PET-OMAD-S (machine-learned potential) predicts that Ba2InTe4 in P21/m has an E_f of -1.10 eV/atom. DFT (PBEsol) predicts that Mn3NiAl4 in Pmmm has an E_f of -0.34 eV/atom. PET-OMat-S (machine-learned potential) gives Ru4Ni5Pt in Amm2 an E_f of 0.10 eV/atom. vdW-DF-cx predicts that BaZn2P2 in P-3m1 (remark: doubtful: it includes the strain energy of another functional's geometry) has an E_f of -0.70 eV/atom.